{"compound": "Ga₂Zn₃Pd₃Ba₃Si", "space_group": "Cm, No. 8", "method": "r2SCAN+SOC", "remark": "doubtful: it includes the strain energy of another functional's geometry", "energy of mixing from BaPdZnGa and BaPdZnSi in the R3m structure [meV/atom]": 3.880}